Computed values

| Formula | Symmetry | System | Functional | Remark | Result | experiment |
|---|---|---|---|---|---|---|
| NbWSe₄ | P-6m2 | - | PBE | doubtful: it includes the strain energy of another functional's geometry | formation enthalpy -0.7 eV/atom | - |
| VPtSi | F-43m | - | PBEsol | - | formation enthalpy -0.5 eV/atom | - |
| Zr₃MoSe₄Te₄ | P3m1 | - | MACE-MPA-0 (machine-learned potential) | doubtful: it includes the strain energy of another functional's geometry | formation enthalpy -0.8 eV/atom | - |
| MgZnSi₂As₄ | I-4 | uniaxial [110] strain of -3.6% | PW91 | doubtful | m_e* 0.18 m₀ | - |
| wurtzite ZnS | - | - | RPBE | - | formation enthalpy -0.8 eV/atom | ZnS (phase not stated): formation enthalpy = -206 kJ/mol, or -1.07 eV/atom (298 K) |
| L12 Fe₃Ga | Pm-3m | (001)-plane biaxial strain: +1.5%, cell clamped out of plane | MACE-MPA-0 (machine-learned potential) | - | E_strained − E_unstrained 4.695 meV atom⁻¹; mean in-plane stress (negative in compression) 3.933 GPa | - |
| YIrC₂ | Amm2 | - | RPBE | doubtful: it includes the strain energy of another functional's geometry | formation enthalpy -0.4 eV/atom | - |
| SnGeSi₂O₈ | Pmmm | uniaxial [010] strain of +1.6% | rSCAN | - | m_e* 0.32 m₀ | - |
| W₃GeV₅ | Fmm2 | - | PBE | - | D(E) averaged from about 0.2 eV below to about 0.2 eV above E_F 1.036 states/eV per atom | - |
| η-MgZn₂ | - | - | PBE | doubtful | D(E) averaged from about 0.4 eV below to about 0.4 eV above E_F 0.269 states/eV per atom | - |
| KBaZrNbO₆ | F-43m | ε_biax = -0.8% in the (001) plane | HSE06@PBE | - | theoretical lowest direct band-gap energy E_dir 4.233 eV | - |
| BaSnO₂ | P4mm | - | rev-vdW-DF2 | - | mass density 6.472 g/cc; average distance from each atom to its closest neighbor 2.354 angstrom; a-axis length 4.318 angstrom; length of lattice vector c 3.964 angstrom; ⟨d_NN⟩ (Ba site, 4-fold coordination) 2.690 angstrom | - |